First-principles data

Formula	Symmetry	Case	Theory	Remark	Calculated bandgap energy [eV]
AlSeCl	Pmmn	-	GLLB-SC	-	2.68
In3BAs4	Cm	-	DFT (r2SCAN)	-	0.00
RhRu7	Fm-3m	-	PBEsol+DMFT	-	0.00
PbN3Cl	P21/m	-	r2SCANh	-	3.85
ZnSiSbAs	I212121	-	vdW-DF3-opt2	-	0.25
MgCd2ZnTe4	Pmm2	-	DFT (r2SCAN)	-	1.67
NiS2O7	P-1	-	AM05	-	0.90
Ag2CdSiS2Se2	C2	-0.8% equibiaxial strain in (001)	hybrid DFT (HSE06)	-	1.78
Sc8ZrN6	R-3	pressurized to 1.5 GPa	HSE12s	-	0.00
W2CoPtSi2	R-3m	-	HSE03	-	0.00
Ti2NbVO8	Pmmm	-	hybrid DFT (HSE06)	-	0.00
TiCo4Pt	F-43m	-	mBEEF	doubtful	0.00